Calculated properties

According to DFT (r2SCAN), Ti2PtPdGa2 (P-6m2) (at 8 GPa) has a lowest zone-centre optic mode frequency (negative when imaginary) of 83.81 1/cm. At the DFT-PBEsol level, AgHg2ScSe4 (I-42m) shows a lowest zone-centre optic mode frequency (negative when imaginary) of 17.74 1/cm. At the DFT-PBEsol level, TiSiO4 (Cmmm, No. 65) (under an applied pressure of 15 GPa) shows a lowest zone-centre optic mode frequency (negative when imaginary) of 119.6 1/cm, a directionally averaged lattice thermal conductivity κ_L at 300 K of 38.41 W/m·K and a Tr(κ_L)/3 at 300 K with zero isotopic mass variance of 38.88 W/m·K. At the EAM (force field) level, WPtAu (P4/nmm, No. 129) (remark: doubtful: it relaxed to a cell whose proportions differ from the given one's by over 8%) shows a lowest zone-centre optic mode frequency (negative when imaginary) of 43.29 1/cm. According to DFT-PBEsol, TaVN (P31m, No. 157) has a lowest zone-centre optic mode frequency (negative when imaginary) of 140.1 1/cm, a phonon resistivity ρ_ph perpendicular to c at T = 300 K of 36.94 μΩ-cm, a phonon resistivity ρ_ph parallel to c at T = 300 K of 25.32 μΩ-cm, a λ of 0.327 and a conduction-electron mean free path at 300 K of 5.277 nm. According to PET-OMat-S (machine-learned potential), Li2CdSiSe4 (I-4) (-0.8% uniaxial strain along [100]) has a lowest zone-centre optic mode frequency (negative when imaginary) of 58.97 1/cm. According to PET-OMat-S (machine-learned potential), WPd3 (P63/mmc, No. 194) has a lowest zone-centre optic mode frequency (negative when imaginary) of 79.15 1/cm. According to PET-OMat-S (machine-learned potential), ScNiSi (P-62m, No. 189) has a lowest zone-centre optic mode frequency (negative when imaginary) of 170.2 1/cm. At the DFT-PBEsol level, YZrP2 (P4/mmm) shows a lowest zone-centre optic mode frequency (negative when imaginary) of 123.4 1/cm, a phonon resistivity ρ_ph perpendicular to c at T = 300 K of 25.50 μΩ-cm, a phonon resistivity ρ_ph parallel to c at T = 300 K of 16.58 μΩ-cm, a λ of 0.430 and a conduction-electron mean free path at 300 K of 7.038 nm. At the DFT-PBEsol level, BaRhSiO6 (P312, No. 149) (remark: doubtful) shows a lowest zone-centre optic mode frequency (negative when imaginary) of 89.23 1/cm. At the hybrid DFT (HSE06) level, Ta3HfW2 (P4/mmm, No. 123) shows a lowest zone-centre optic mode frequency (negative when imaginary) of 45.21 1/cm. According to DFT-PBEsol, Ge3Si6C (Cm, No. 8) (+3% uniaxial deformation along [001], cell otherwise fixed) has a lowest zone-centre optic mode frequency (negative when imaginary) of 94.40 1/cm. At the MACE-MPA-0 (machine-learned potential) level, Rh3Si (P4/mmm, No. 123) shows a lowest zone-centre optic mode frequency (negative when imaginary) of 81.34 1/cm. According to hybrid DFT (HSE06), ScPd2Zn (P4/mmm) has a lowest zone-centre optic mode frequency (negative when imaginary) of 112.6 1/cm. According to SevenNet-0 (machine-learned potential), LiCu3 (Pm-3m) (+1.2% shear strain between [110] and [001]) has a lowest zone-centre optic mode frequency (negative when imaginary) of 168.6 1/cm. According to DFT-PBEsol, Ga2PAs (P3m1) (+3.38% shear strain between [11-20] and [1-100]) has a lowest zone-centre optic mode frequency (negative when imaginary) of 39.74 1/cm. According to DFT-PBEsol, Ba3La4Se9 (R3) has a lowest zone-centre optic mode frequency (negative when imaginary) of 45.61 1/cm, an average high-frequency dielectric constant of 6.094, a static refractive index n(0) averaged over directions of 2.469 and a refractive index difference n_e − n_o of 0.105. At the DFT-PBEsol level, gamma′-Ni3Al (Pm-3m) (+0.8% biaxial strain in the (001) plane) shows a lowest zone-centre optic mode frequency (negative when imaginary) of 208.3 1/cm. At the DFT-PBEsol level, NaGaTe2 (P-4m2, No. 115) shows a lowest zone-centre optic mode frequency (negative when imaginary) of 34.11 1/cm. At the DFT-PBEsol level, TaNi2Al3 (P4/mmm) shows a lowest zone-centre optic mode frequency (negative when imaginary) of 107.6 1/cm, a phonon resistivity ρ_ph perpendicular to c at T = 300 K of 13.67 μΩ-cm, a phonon resistivity ρ_ph parallel to c at T = 300 K of 14.92 μΩ-cm, a λ of 0.303 and a conduction-electron mean free path at 300 K of 11.45 nm. According to DFT-PBEsol, LaAg2GeSi (I4mm, No. 107) (+1.2% (001) biaxial strain) has a lowest zone-centre optic mode frequency (negative when imaginary) of 73.46 1/cm. According to PET-MAD-S 1.6 (machine-learned potential), Au5Cu (P4/mmm) has a lowest zone-centre optic mode frequency (negative when imaginary) of 38.58 1/cm. According to DFT-PBEsol, TiMnCoSn (F-43m, No. 216) (+1.5% (001) biaxial strain) has a lowest zone-centre optic mode frequency (negative when imaginary) of 210.1 1/cm. According to optB88-vdW, 1T-TaS2 has a lowest zone-centre optic mode frequency (negative when imaginary) of 211.7 1/cm.